With HSE06 hybrid DFT, we obtain for Fe<sub>6</sub>C<sub>3</sub>N<sub>2</sub> (space group R-3m, no. 166) (at 4 GPa) an electronic density of states near the Fermi level (within about 0.4 eV) of 0.252 states/eV per atom.
With GGA-PBEsol, we obtain for Pb<sub>3</sub>Nb<sub>2</sub>HfO<sub>9</sub> (space group P-3m1, no. 164) an electronic density of states near the Fermi level (within about 0.4 eV) of 0.341 states/eV per atom, a Hill shear modulus of 49.22 GPa, a polycrystalline Young's modulus (Hill) of 135.7 GPa, a second-order elastic constant C<sub>11</sub> of 251.0 GPa, a second-order elastic constant C<sub>12</sub> of 144.2 GPa and a second-order elastic constant C<sub>13</sub> of 167.8 GPa.
With vdW-DF-cx, we obtain for Hf<sub>2</sub>NiCu<sub>3</sub>AlGa (space group P3m1, no. 156) (+0.75% biaxial strain parallel to (0001)) an electronic density of states near the Fermi level (within about 0.4 eV) of 0.437 states/eV per atom.
With r2SCAN meta-GGA, we obtain for Ta<sub>6</sub>ON<sub>5</sub> (space group I4/mmm, no. 139) an electronic density of states near the Fermi level (within about 0.4 eV) of 0.499 states/eV per atom.
Measurements on MnF3 (monoclinic, C2/c) find an ordered moment of 4 μB (for Mn, neutron diffraction). With r2SCAN meta-GGA, we obtain for MnF3 (space group Pm-3m) (spins ferromagnetic) an electronic density of states near the Fermi level (within about 0.4 eV) of 0.134 states/eV per atom, a spin polarization near the Fermi level of 100 % and a largest local magnetic moment (spin contribution) of 3.446 μ_B.
With r2SCAN meta-GGA, we obtain for ordered Zr<sub>2</sub>ZnIn<sub>0.25</sub>Ga<sub>0.75</sub> (space group Immm, no. 71) (-4.5% biaxial strain parallel to (010)) an electronic density of states near the Fermi level (within about 0.4 eV) of 0.671 states/eV per atom, a ΔE vs. the undeformed cell of 31.20 meV atom⁻¹ and a mean in-plane stress σ<sub>∥</sub> (positive = tensile) of -6.080 GPa.
With mTASK, we obtain for Y<sub>2</sub>Ir<sub>6</sub>Al<sub>3</sub>B (space group P-6m2, no. 187) an electronic density of states near the Fermi level (within about 0.4 eV) of 0.418 states/eV per atom.
With r2SCAN meta-GGA, we obtain for Ga7NAs6 (space group R3m) (on the lattice of In7NAs6) an electronic density of states near the Fermi level (within about 0.4 eV) of 0.100 states/eV per atom.
With GGA-PBEsol, we obtain for In2TiN3 (space group Cmmm) an electronic density of states near the Fermi level (within about 0.4 eV) of 0.357 states/eV per atom.
With BEEF-vdW, we obtain for Pd<sub>2</sub>Cu<sub>13</sub> (space group P-1, no. 2) an electronic density of states near the Fermi level (within about 0.4 eV) of 0.315 states/eV per atom.
With GGA-PBEsol, we obtain for Sc<sub>3</sub>CdIr<sub>4</sub>Rh<sub>4</sub>Al<sub>4</sub> (space group P-43m, no. 215) (remark: doubtful) an electronic density of states near the Fermi level (within about 0.4 eV) of 0.205 states/eV per atom.
With LDA (VWN), we obtain for ordered Hf<sub>0.125</sub>Zr<sub>0.125</sub>Ti<sub>0.75</sub>N (space group Fmmm, no. 69) (+4.5% shear, axes [100] and [010]) an electronic density of states near the Fermi level (within about 0.4 eV) of 0.408 states/eV per atom.